{"formula": "ScSnN", "sg": "P-6m2", "xc": "PET-MAD-S 1.6 (machine-learned potential)", "average volume per atom [Å³ per atom]": 17}
{"formula": "intermetallic Nb₃Fe", "sg": "P4/mmm", "xc": "AM05", "net magnetization [μB/atom]": 0.1}
{"formula": "In₂Al₆N₄Sb₃As", "sg": "Cm", "case": "at the lattice parameters of Ga₂Al₆N₄Sb₃As", "xc": "HSE06", "calculated E_gap [eV]": 0.0}
{"formula": "zirconium iron boride (ZrFe₅B₂)", "sg": "Immm", "case": "non-spin-polarized", "xc": "r²SCAN", "density of electronic states g(E) within roughly 0.2 eV on either side of the Fermi level [states/eV per atom]": 1.500, "E − EFM (reference started ferromagnetic) [meV per Fe atom]": 696.2}